DFT results

Crystal	System	Theory	Remark	Result
SiHMe3 adsorbed on fluorinated β-Ga2O3(010), with 2.9 terminal F and 8.7 bridging F per nm²	non-dissociative adsorption, θ = 0.73 nm⁻²	r2SCAN+rVV10	the surface is metastable, as it has a lower form; at best metastable, as a reacted form is lower in r2SCAN+rVV10	deformation energy of the surface 0.36 eV; deformation energy of the adsorbate 0.18 eV; interaction energy of the deformed adsorbate and surface -1.74 eV; nonlocal dispersion term of the adsorption energy -0.32 eV
non-crystalline In-Ga oxide of metal composition In:Ga = 1:1	In atom (with a share of the trapped electrons; neighbours O at 2.08, 2.10 and 2.10 Å; nearest metal In at 2.83 Å; 3.16 Å from the defect) at an O vacancy holding one H (charge -1; as H on metal; the missing O was bonded to 2 In and 1 Ga; nearest metals Ga at 1.7 Å, In at 2.3 Å, In at 2.4 Å, Ga at 3.1 Å and In at 3.2 Å)	r2SCAN ΔSCF	not checked against measurements; a learned potential made the glass; metals trap two of the electrons, and in HSE06 such forms are almost never as stable as charge +1; without the cell's charged background, about 0.2 eV higher per unit of positive charge	core-level In 3d binding-energy shift (relative to its element's mean in the defect-free film) -0.31 eV
gas-phase dissociative ionization e⁻ + SnH3(OSiMe3) → SnH2(OSiMe3) + H⁺ + 2 e⁻	-	ωB97M-V//ωB97X-D3(BJ)	not checked against measurements	thermochemical threshold energy at 0 K 16.60 eV
nitrided SiO2 on Si0.75Ge0.25(110) strained to Si	Si atom (bonded to 4 O at 1.62 to 1.66 Å; 4.8 Å into the amorphous SiO2 from the interface) in a stack	r2SCAN ΔSCF on HSE06 geometries	atoms' shifts narrowly missed their lab check; one small model of the interface; the frozen core made Si's shifts 12% too large in test molecules; includes this model's interface dipole	core-level Si 2p binding-energy shift (relative to the mean line inside the Si0.75Ge0.25) 4.13 eV
AlH(N(CH3)2)2 adsorbed on Al/Ni-terminated NiAl(110)	-	rev-vdW-DF2	this method missed its lab check on binding energies	harmonic free energy of adsorption at 10 Pa (200 °C) -1.12 eV; harmonic free energy of adsorption at 10 Pa (300 °C) -0.81 eV; harmonic free energy of adsorption at 10 Pa (400 °C) -0.50 eV
non-crystalline In-Ga oxide of metal composition In:Ga = 2:1	O atom (bonded to 2 In and 2 Ga; 2.71 Å from the defect) at an O vacancy (charge 0; the missing O was bonded to 1 In and 2 Ga; nearest metals Ga at 2.0 Å, In at 2.1 Å, Ga at 2.3 Å, In at 2.4 Å and In at 3.2 Å)	HSE06 on r2SCAN geometries	such values missed their lab check; a learned potential made the glass	quadrupole coupling C_Q of ¹⁷O 3.90 MHz
amorphous Si2N2O	reaction Si-O + HF → Si-F + H-O of one molecule with one Si-O bond, at one 1.64 Å bond picked as typical, with the attacked Si bonded to 1 O and 3 N, and the leaving O to 2 Si at an angle of 122° to the bond, in the product	r2SCAN+rVV10	a learned potential made the glass; other bonds change too; the attacked bond doesn't fully break	Bader charge of the attacked Si 3.12 e; Bader charge of the leaving O -1.53 e; Bader charge of the molecule's F -0.88 e; Bader charge of the transferred H 0.65 e
F-decorated Σ11 (113)[1-10] STGB of FCC Ir	solute in place of Ir, solute density per area 2.72 nm⁻²	r2SCAN + Landauer transport	this method missed its lab check on pure metals' clean boundaries	specific resistance added to the clean boundary's 0.19 fΩ m²; specific resistance 0.476 fΩ m²; mean electron reflection probability 49.2 %; Landauer conductance per area 1.034 ×10¹⁵ S/m²
Ge-O bond breaking by H3PO4(aq) in GeO2 modeled as a Ge(OH)F2-OGe(OH)3 cluster	3 added explicit waters, c(etchant) = 1 mol/L, along the associative path	ωB97M-V/SMD//B3LYP-D4	this method missed its lab check	electronic energy of the third intermediate relative to the separated reactants (adduct) -95.0 kJ/mol; electronic energy of the fourth transition state relative to the separated reactants (2 H transfers) -71.5 kJ/mol; electronic energy of the fourth intermediate relative to the separated reactants (adduct) -85.3 kJ/mol; electronic energy of the fifth transition state relative to the separated reactants (Ge-O breaks) -76.0 kJ/mol; electronic energy of the product complex relative to the separated reactants -90.7 kJ/mol
dissociation of an isolated WH3 molecule into WH2 and H⁻ upon capture of a free electron	-	r2SCAN-D4//ωB97X-D3(BJ)	not checked against measurements	thermochemical threshold energy at 0 K 2.21 eV
BCl2⁻ formation by gas-phase elimination of atomic H from BHCl2⁻	-	ωB97M-V//ωB97X-D3(BJ)	not checked against measurements	dissociation energy at 0 K 3.24 eV
HfO2 on In3GaZn2O8 (both amorphous)	O atom (bonded to 2 Zn at 1.95 to 2.04 Å and 2 In at 2.11 to 2.18 Å; 3.5 Å into the amorphous In3GaZn2O8 from the interface) in a stack	PBEsol ΔSCF on HSE06 geometries	atoms' shifts narrowly missed their lab check; one small model of the interface	core-level O 1s binding-energy shift (relative to the mean line inside the amorphous In3GaZn2O8) 0.10 eV; initial-state part of the O 1s shift (relative to the mean line inside the amorphous In3GaZn2O8) 0.27 eV; final-state (screening) part of the O 1s shift (relative to the mean line inside the amorphous In3GaZn2O8) -0.17 eV